First-principles data

Compound	Symmetry	System	Theory	Remark	Result
amorphous indium gallium oxide with an atomic In:Ga ratio of 1:1	-	Ga atom (with a share of the trapped electrons; neighbours O at 1.88, 1.90 and 1.95 Å; nearest metal In at 2.70 Å; 4.09 Å from the defect) at interstitial H (charge -1; as a hydroxyl; nearest metals Ga at 2.3 Å, Ga at 2.5 Å, In at 2.6 Å, Ga at 2.6 Å and In at 2.9 Å)	LAK ΔSCF on r²SCAN geometries	not checked against measurements; a learned potential made the glass; metals trap two of the electrons, and in HSE06 such forms are almost never as stable as charge +1; includes a lasting rearrangement of the glass; without the cell's charged background, about 0.2 eV higher per unit of positive charge	core-level Ga 2p binding-energy shift (relative to its element's mean in the defect-free film) -0.23 eV
monoclinic HfO2	-	Y-for-Hf substitution next to a F-for-O substitution, charge -1, spin 1/2, on the O site with 3 Hf at a mean 2.08 Å, about C1 symmetry, nucleus: Hf with 6 O at 2.07 to 2.27 Å and 1 F at 2.16 Å, with the most spin	hybrid DFT (HSE06)	hardly checked against measurements for such a metal; the orbital term is left out, and may be large; the isotropic part lacks core polarization	isotropic ¹⁷⁷Hf hyperfine coupling a -10.6 MHz; axial ¹⁷⁷Hf hyperfine coupling b (A∥ = a + 2b) 7.40 MHz
Ru(0001) with no preadsorbed species	-	band of the Si-F stretch of F bonded to Ru and Si (mixed with the Si-F stretch of F bonded to Si; one mode per cell) at the reacting site before the step F* + SiF3* → SiF4 (earlier: SiF4 dissociates at its bond to F), simulation cell of 1.0 nm²	r²SCAN+rVV10	not checked against measurements	infrared intensity (per cell, field normal to the surface) 24 km/mol
GeO2 (rutile, P4₂/mnm, clean (110) surface)	-	reaction Ge* + 2 Al(CH3)3(g) → [2 Al in Ge's place, with 2 CH3 adsorbed]* + Ge(CH3)4(g) at a top Ge atom (originally bonded to 5 O), cell area 1.43 nm²	r²SCAN+rVV10	not checked against measurements; a state may be metastable; sensitive to the slab's thickness	reaction energy of the conversion -8.75 eV
anatase polymorph of TiO2 with 1 Zn and 2 Ta incorporated substitutionally at Ti sites for every 16 formula units	-	most stable of the configurations tested, unstressed P-4m2 structure, axes as in ideal anatase with a ≤ b	DFT-LDA	not checked against measurements	lattice constant a 3.753 Å; lattice constant b 3.753 Å; lattice constant c 9.631 Å; volume per formula unit 33.92 Å³
a-In–Ga–Zn–O with cation ratio In:Ga:Zn = 1:4:1	-	O atom (bonded to 2 Ga and 2 Zn at 1.91 to 2.07 Å), defect-free, melt-quenched sample 5	HSE06 on r²SCAN geometries	such values missed their lab check; a learned potential made the glass	quadrupole coupling C_Q of ¹⁷O 4.32 MHz
adsorbed OH on Mo(110) with preadsorbed CO at 12.5 per nm²	-	A = 1.12 nm²	rev-vdW-DF2	-	net Bader charge on the adsorbate -0.55 e; work function change on adsorption 0.16 eV; highest harmonic wavenumber of the adsorbate 3497 cm-1
a-In–Ga–Zn–O with cation ratio In:Ga:Zn = 1:2:1	-	O atom (bonded to 1 In, 2 Ga and 1 Zn at 1.88 to 2.18 Å), defect-free, melt-quenched sample 8	DFT (r2SCAN)	such values missed their lab check; a learned potential made the glass	quadrupole coupling C_Q of ¹⁷O 3.67 MHz; field-gradient asymmetry η 0.41
c-BN	-	P-for-B substitution, uncharged	r²SCAN + T-matrix	not checked against measurements	lowest resonant phonon-scattering frequency (sharp or broad, from the scattering phase shifts) 9.7 THz
low quartz (SiO2)	-	Li at an interstitial site next to a Zr-for-Si substitution, total magnetization (μB): 1 for q = 0, 0 for q = -1	HISS	this method missed its lab check	transition level above valence band (0/-1) 7.30 eV; transition level below conduction band (0/-1) 1.67 eV
a-In–Ga–Zn–O with cation ratio In:Ga:Zn = 1:3:6	-	Zn atom (bonded to 2 O and 1 H; to 3 O without the defect; 1.48 Å from the defect) at an O vacancy holding one H (charge -1; as H on metal; the missing O was bonded to 1 Ga and 3 Zn; nearest metals Zn at 1.5 Å, Ga at 1.7 Å, Zn at 2.0 Å, Zn at 2.3 Å and Ga at 3.5 Å)	LAK on r²SCAN geometries	such values missed their lab check; a learned potential made the glass; metals trap two of the electrons, and in HSE06 such forms are almost never as stable as charge +1	quadrupole coupling C_Q of ⁶⁷Zn 13.5 MHz
amorphous Ga-Zn oxide (Ga:Zn = 5:1)	-	O atom (bonded to 2 Ga and 1 Zn; 3.35 Å from the defect) at an O vacancy (charge +2; the missing O was bonded to 3 Ga; nearest metals Ga at 1.9 Å, Ga at 2.8 Å, Ga at 2.9 Å, Ga at 3.1 Å and Ga at 3.6 Å)	HSE06 on r²SCAN geometries	such values missed their lab check; a learned potential made the glass; includes a lasting rearrangement of the glass; the sign means little, as η is near 1	quadrupole coupling C_Q of ¹⁷O -5.96 MHz
interstitial Be in amorphous Pd80Si20	-	inserted into the largest voids, then relaxed, average over sites	RPBE on r²SCAN geometries	not checked against measurements; a learned potential made the glass	solution energy (against bulk Be) -0.71 eV; solution energy at the easiest hop's saddle (against bulk Be) -0.13 eV
bulk CrF3	R-3c	etch reaction CrF3(s) + 3 HCl(g) → CrCl3(g) + 3 HF(g)	rev-vdW-DF2//r²SCAN+rVV10	only r2SCAN+rVV10 has a lab check's verdict	overall reaction energy per atom removed 2.44 eV
hydroxylated (0001) surface of α-Al2O3 at a bridging OH coverage of 15.3 nm⁻²	-	band of the symmetric Hf-O stretch of O bonded to two Al and Hf (mixed with the skeletal bend at Al bonded to six O; bend of OH bonded to two Al and Hf; one mode per cell) at the reacting site before the step O-H* + (O)2HfCl2* → (O)3HfCl* + HCl (earlier: HfCl4 binds at O-H and loses Cl as HCl, then the grafted group loses Cl as HCl to another O-H), simulation cell of 1.4 nm²	DFT (PBEsol)	not checked against measurements; rough, from few k-points	infrared intensity (per cell, summed over both in-plane directions) 250 km/mol
niobium nitride Nb2N	P-31m, No. 162	Rh at an interstitial site	PBEsol on r²SCAN geometries	not checked against measurements; a lower, disordered structure isn't counted	solution energy (against bulk Rh) 5.37 eV